Computed values

- NbMo3Se6Te2 (Cm): r2SCAN+D3(BJ) E_form -0.67 eV/atom
- Hf4ZrSSe9 (P3m1): PET-OMat-S (machine-learned potential) (remark: doubtful: it includes the strain energy of another functional's geometry) E_form -1.36 eV/atom
- Zr3VIn2C2 (P3m1): vdW-DF3-opt1 E_form -0.65 eV/atom
- CoPdSi (P4/nmm): PBEsol E_form -0.49 eV/atom
- BaCuSn3 (I4mm): r²SCAN E_form -0.43 eV/atom
- Fe3Co2Al3 (R3m): MACE-MPA-0 (machine-learned potential) E_form -0.35 eV/atom
- Fe3Pt4Ga (Pmmm): LDA E_form -0.27 eV/atom
- TaV3O8 (R-3): TM E_form -2.41 eV/atom
- Cd2EuSb2 (P-3m1): HSE06 (remark: doubtful: it includes the strain energy of another functional's geometry) E_form -0.61 eV/atom
- CrB-type LaGa: HSE06 E_form -0.70 eV/atom
- CaMgSb (I4/mmm): optB88-vdW (remark: doubtful: it includes the strain energy of another functional's geometry) E_form -0.82 eV/atom
- NbS2 (Pa-3): optPBE-vdW E_form -0.81 eV/atom; vs experimental value: NbS2 (phase not stated): formation enthalpy -356 kJ/mol (298.15 K)
- Cu2CdGeTe4 (I-4): PBEsol E_form -0.12 eV/atom
- HfZrN2 (P-6m2), initially P3m1: revTPSS (remark: doubtful: it includes the strain energy of another functional's geometry) E_form -1.83 eV/atom
- AuCu4Ni2 (P-1): optB86b-vdW (remark: doubtful: it includes the strain energy of another functional's geometry) E_form 0.01 eV/atom
- Ru2Sn3Pb (Fmm2): HSE06 E_form -0.09 eV/atom